Simulation summary

Task: estimate the DFT (PBEsol) result for Al2ScInN4 [I-4m2, no. 119] (remark: doubtful).
Answer: hole mass (harmonic mean over directions) 0.584 m_e

Q: What does PET-OMat-S (machine-learned potential) give for LaMn2Li3 [P6/mmm, no. 191] ([1-100] axis strained by +2.4%, remaining dimensions unchanged)?
A: The energy relative to the unstrained cell is 1.452 meV/atom and the uniaxial stress, positive in tension is 0.897 GPa.